DFT results

compound, symmetry, system, method, result
ordered Ge0.4Si0.6, "Imm2, #44", -, rev-vdW-DF2, computed widest band gap in the vicinity of the Fermi level 0.418 eV; computed gap between the highest occupied and lowest unoccupied levels 0.418 eV
CaCH2O3Cl, "C2/m, #12", "neutral lithium in an interstitial position (Li_{i}), 32-atom supercell", HSE06@PBE, computed widest band gap in the vicinity of the Fermi level 3.827 eV; computed gap between the highest occupied and lowest unoccupied levels 1.113 eV; total spin magnetic moment of the cell 1 Bohr magnetons; largest on-site spin moment 0.108 Bohr magnetons
Sc2In2AlN5, C2/m, "neutral N vacancy (next to 2 In and 4 Sc), 30-atom cell", DFT-HSE06, computed widest band gap in the vicinity of the Fermi level 1.131 eV; computed gap between the highest occupied and lowest unoccupied levels 0.000 eV
dolomite (CaMgC2O6), -, "aluminum replacing carbon (Al_{C}), sublattice concentration 1/8", HSE06@PBE, computed widest band gap in the vicinity of the Fermi level 5.317 eV; computed gap between the highest occupied and lowest unoccupied levels 1.127 eV; total spin magnetic moment of the cell 1 Bohr magnetons; largest on-site spin moment 0.171 Bohr magnetons